Simulation summary

formula	space group	case	functional	remark	result
an adlayer of Cp on Si-terminated NbSi2(10-12)	-	1.53 nm² cell	rev-vdW-DF2	-	work function Φ at 4.6 nm⁻² 4.17 eV; mean atoms-in-molecules (Bader) net charge per adsorbate at 4.6 per square nanometre -0.78 e
GaInO₄Zn	R3m, No. 160	Ga-site W (W(Ga)), ordered structure, +3 charge state, defect concentration 1×10²⁰ cm⁻³, electron-phonon scattering neglected	r2SCAN + T-matrix and Boltzmann transport	this method missed its lab check on dopants that give free carriers; the real, disordered material conducts heat much less well	mode-averaged phonon scattering rate at 0.5 THz due solely to defect-induced mass disorder 0.016 ns⁻¹; mode-averaged phonon scattering rate at 1 THz due solely to defect-induced mass disorder 0.27 ns⁻¹; mode-averaged phonon scattering rate at 1.5 THz due solely to defect-induced mass disorder 1.8 ns⁻¹; mode-averaged phonon scattering rate at 2 THz due solely to defect-induced mass disorder 7.2 ns⁻¹; mode-averaged phonon scattering rate at 3 THz due solely to defect-induced mass disorder 16 ns⁻¹; mode-averaged phonon scattering rate at 4 THz due solely to defect-induced mass disorder 45 ns⁻¹
wurtzite OZn	P6₃mc, No. 186	Ag-H pair (Ag(Zn)–Hᵢ), charge 0, Cs symmetry, local vibrational mode: the 2nd highest of 4, a bend or wag of H across its bond to O	DFT (r2SCAN)	-	Δω_harm (¹⁶O → ¹⁸O at an O site 0.98 Å from the defect H) -2.4 cm-1
H_O (one H on an O site) in amorphous In-Ga-Zn oxide with In:Ga:Zn = 3:1:1	-	q = -1, d(H–In) = 1.81 Å, d(H–Zn) = 1.82 Å, d_min(H···O) = 2.45 Å	DFT (r2SCAN)	a learned potential made the glass; this method's wavenumbers just missed their lab check	highest harmonic vibrational frequency of H 1477 cm-1; net charge on H by Bader partitioning -0.41 e
gaseous 1,3-cyclohexadiene (chd)	-	C atom (bonded to H and 2 C; C-C 1.34 to 1.46 Å; one of 2 alike), isolated-molecule calculation	RPBE ΔSCF on r2SCAN+rVV10 geometries	-	binding energy Eb of the carbon 1s level with respect to the vacuum level on a scale anchored to one measured peak 290.13 eV; ΔBE(C 1s) vs. gas-phase CH₄ (reference C bonded to 4 H) -0.71 eV
reaction Ni(CO)* → Ni* + CO* on Ni-terminated δ-Ni2Si(100) (axes b < a < c)	-	-	RPBE//rev-vdW-DF2	this method puts whole depositions too far uphill	reaction energy at infinite separation of the adsorbed species 0.02 eV
Ni(111) with adsorbed CHCHCHCHCHCH	-	-	rev-vdW-DF2	-	net Bader charge of the adsorbate -0.81 e; Δφ on adsorption at 0.85 nm² per adsorbate -1.14 eV; highest harmonic wavenumber of the adsorbate 3018 cm-1
H transfer from adsorbed H₂O to adsorbed acac, giving Hacac* + OH*, on Ir(111)	-	Hacac: acetylacetone (enol), acac: acetylacetonate	r2SCAN+rVV10//rev-vdW-DF2	the same calculation in rev-vdW-DF2 missed its lab check; the top lies below the separated reactants or products	activation energy relative to the separately adsorbed reactants 0.15 eV
bixbyite In2O3	Ia-3	Li on In's site, on the In site with 6 O neighbours at a mean 2.19 Å, net spin 1 μB at charge +1 and 0 μB at charge 0	DFT (r2SCAN)	the same atoms are lower as another defect	mass-weighted lattice relaxation ΔQ between the +1 and 0 charge states 3.01 amu^½ Å; maximum ionic displacement between the +1 and 0 charge states 0.23 Å
CuTe₂	Pa-3, No. 205	r2SCAN-relaxed structure	LAK	-	ρ₀λ product (constant mean free path approximation) 20.0 ×10⁻¹⁶ Ω m²
ligand-exchange pathway from MoF₅ + Al(CH₃)₃ to Mo(CH₃)F₄ + Al(CH₃)₂F in the gas phase	-	-	collision theory for hard spheres 5 Å across	not checked against measurements; no saddle was found, and the real rate may be far lower	upper bound on log10(k∞/cm³ molecule⁻¹ s⁻¹) at 100 °C -9.5; upper bound on log10(k∞/cm³ molecule⁻¹ s⁻¹) at 200 °C -9.5; upper bound on log10(k∞/cm³ molecule⁻¹ s⁻¹) at 300 °C -9.4; upper bound on log10(k∞/cm³ molecule⁻¹ s⁻¹) at 400 °C -9.4
bare CoSi2(111), ending in a Si-Co-Si trilayer	-	C atom (in CO; bonded to O, and to Co of the surface) of reacted Co(CO)3(NO) (split into C2CoNO3 (on Co and Si) and CO (on Co)), coverage 0.91 per nm²	r2SCAN ΔSCF on r2SCAN+rVV10 geometries	its lab check passed, but had no case like this; other products may be lower	binding energy Eb of the carbon 1s level with respect to the Fermi energy after calibration to one experimental line 285.99 eV